formula, case, functional, remark, "E_bulk(parent crystal, same strain) − E_bulk(monoclinic P21/c, unstrained) [meV per cation]"
a free-standing (111) film of 5 cation layers cut from non-polar orthorhombic (Pbcn) HfO2, "indexed on a 4.9 × 5.7 × 5.2 Å cell, at -1.5% biaxial strain, bare", LDA on r2SCAN+rVV10 geometries, not checked against measurements, 184.8